formula & symmetry & case & functional & remark & highest Γ-point phonon frequency [cm-1] \\
\hline
InMn & P6/mmm & - & HISS & without LO-TO splitting & 237 \\
CuAuPt$_2$ & P4/mmm & at the lattice parameters of Ni$_2$AuCu & DFT-r2SCAN & without LO-TO splitting & 288 \\
TiHfGaAl & Pmmm & on the lattice of TiNbGaAl & HISS & without LO-TO splitting & 355 \\
Mg2NiAu3 & R-3m & - & DFT-PBEsol & without LO-TO splitting & 282 \\
Al$_3$Pt$_4$Ti & I4/mmm & - & N12 & without LO-TO splitting & 376 \\
MgIr2Sn2 & P-3m1 & - & PET-OMat-S (machine-learned potential) & without LO-TO splitting & 285 \\
Mo$_2$ZrSiC$_4$ & P3m1 & (10$\bar{1}$0) plane strained biaxially by +1%, remaining dimensions unchanged & PET-OMat-S (machine-learned potential) & without LO-TO splitting & 715 \\
AuCu4In & F-43m & - & PET-OMat-S (machine-learned potential) & without LO-TO splitting & 301 \\
LuPt & Cmcm & - & DFT-PBEsol & without LO-TO splitting & 140 \\
NiNa$_2$O$_2$ & P$\bar{3}$m1 & - & PBEsol+U & doubtful; without LO-TO splitting & 415 \\
Sn$_5$S$_2$Te$_3$ & Cm & - & DFT-r2SCAN & without LO-TO splitting & 224 \\
NiAs-type NbS & - & +3% isotropic strain within the (10$\bar{1}$0) plane & DFT-r2SCAN & without LO-TO splitting & 346 \\